* Li3Sb (P6_3/mmc, no. 194): derived from AMSET without the carriers' screening of phonons (r2SCAN's bands fitted to HSE06's, with spin-orbit coupling), and from the phonons' Boltzmann equation (r2SCAN+rVV10) peak n-type ZT at 600 K with the lattice thermal conductivity scaled from 300 K 0.3189
* La2CoMnO6 (C2/m), (211) surface: DFT-r2SCAN ionization energy 4.9 eV
* ordered MoTe1.5Se0.5 (P3m1, no. 156): r2SCAN with independent particles and HSE06's gap, where absorption reaches 1 per μm (remark: by direct transitions alone, 0.55 eV above the indirect gap) absorption onset (α = 1 μm⁻¹) 1.56 eV
* Sc5BSe4 (R-3m, no. 166), spin-orbit: if heavy: DFT-r2SCAN r2SCAN electron-phonon resistivity at 300 K in the lowest-resistivity direction, including any SOC correction 64.56 μΩ-cm, resistivity anisotropy ρ_max/ρ_min (r2SCAN, with any spin-orbit correction) 1.08, electron-phonon resistivity at 77 K in the Ziman approximation 11.39 μΩ-cm, relative increase in electron-phonon resistivity with temperature at 300 K in r²SCAN (spin-orbit correction included, if any) 0.359 % per K, electron transport relaxation time τ_tr at 300 K (Drude model, r2SCAN, incl. any SOC correction) 7.9 fs, Drude plasma frequency from r2SCAN, SOC-corrected where applicable 3.01 eV